Computed values

crystal	symmetry	case	method	result
CuGaSeTe	I212121	-	DFT (LDA)	a-axis lattice constant 5.722 angstrom; lattice parameter b 5.734 angstrom; length of lattice vector c 11.36 angstrom
monoclinic GaAl3As2SbP	Pm	Mg atom occupying a Ga lattice site (MgGa), 1 out of 4	DFT-PBEsol	a-axis lattice constant 7.106 angstrom; lattice parameter b 3.979 angstrom; length of lattice vector c 7.139 angstrom; average bond length at the dopant site (4 nearest neighbors) 2.612 angstrom; relative change in mean atomic volume 0.499 %
orthorhombic In4P3As	Amm2	S atom occupying an As lattice site (SAs), 1 out of 4	DFT-PBE	a-axis lattice constant 4.262 angstrom; lattice parameter b 8.480 angstrom; length of lattice vector c 12.02 angstrom; average bond length at the dopant site (4 nearest neighbors) 2.660 angstrom; relative change in mean atomic volume 0.426 %
monoclinic In3Ga2Te3Se2	C2/m	Br atom occupying a Se lattice site (BrSe), with 25% bromine	DFT-PBE	a-axis lattice constant 13.57 angstrom; lattice parameter b 6.050 angstrom; length of lattice vector c 9.597 angstrom; average bond length at the dopant site (6 nearest neighbors) 3.192 angstrom; relative change in mean atomic volume 3.193 %
tetragonal NbVO4	I41md	-	DFT-PBEsol	a-axis lattice constant 6.625 angstrom; length of lattice vector c 5.888 angstrom
orthorhombic CaCeZr2O7	Imma	Sb atom occupying a Zr lattice site (SbZr) (site 2 of 2), 1 out of 8	DFT-PBE	a-axis lattice constant 7.477 angstrom; lattice parameter b 7.580 angstrom; length of lattice vector c 10.62 angstrom; average bond length at the dopant site (6 nearest neighbors) 1.990 angstrom; relative change in mean atomic volume 0.350 %
orthorhombic Zr4CrN5	Immm	-	DFT-PBEsol	a-axis lattice constant 3.169 angstrom; lattice parameter b 4.510 angstrom; length of lattice vector c 15.73 angstrom; ρ 7.192 g cm⁻³; average nearest-neighbor distance 2.206 angstrom; smallest interatomic separation 2.149 angstrom
rhombohedral HfZrCN	R3m	Bi atom occupying a Zr lattice site (BiZr), with 14.3% bismuth	DFT-PBE	a-axis lattice constant 3.297 angstrom; length of lattice vector c 16.19 angstrom; average bond length at the dopant site (6 nearest neighbors) 2.466 angstrom; relative change in mean atomic volume 2.547 %
tetragonal WRe2O9	P4/mmm	N atom occupying an O lattice site (NO) (site 1 of 4), with 5.56% nitrogen	DFT-r2SCAN	a-axis lattice constant 3.781 angstrom; length of lattice vector c 11.41 angstrom; average bond length at the dopant site (2 nearest neighbors) 1.868 angstrom; relative change in mean atomic volume 0.757 %
tetragonal Ga2S2Te	I41md	Ge atom occupying a Ga lattice site (GeGa), 1 out of 12	DFT-r2SCAN	a-axis lattice constant 7.159 angstrom; length of lattice vector c 10.22 angstrom; average bond length at the dopant site (4 nearest neighbors) 2.516 angstrom; relative change in mean atomic volume 0.458 %
monoclinic TiSn3S4Se4	Cm	-	DFT-r2SCAN	a-axis lattice constant 12.64 angstrom; lattice parameter b 7.569 angstrom; length of lattice vector c 7.395 angstrom; angle between the a and c axes of the conventional cell 123.0 °
GeSb2STe3	-	two-dimensional structure	DFT-PBEsol	a-axis lattice constant 4.117 angstrom; lattice parameter b 7.121 angstrom; average nearest-neighbor distance 2.856 angstrom; thickness between the outermost atoms 10.39 angstrom; S–neighbour distance averaged over the 6 closest atoms 2.852 angstrom